Simulation summary

VAs (P63/mmc), (110) surface by r²SCAN+rVV10 => surface formation energy 1.69 J/m²
InSbS (#12) by DD-RSH-CAM with spin-orbit coupling => theoretical Eg 1.32 eV